Task: estimate the PBE result for YRhGe2 (Immm, No. 71).
Answer: magnetic moment 0.00 Bohr magnetons per atom

Task: estimate the r2SCAN+rVV10 result for K8Li8Cd3S11 (R3m, No. 160).
Answer: magnetic moment 0.00 Bohr magnetons per atom

Task: estimate the r2SCANh result for Ra2YNbO6 (Fm-3m, No. 225).
Answer: magnetic moment 0.00 Bohr magnetons per atom

Q: What does r2SCAN give for Zr2Mn3Be (R-3m, No. 166)?
A: The magnetic moment is 0.00 Bohr magnetons per atom.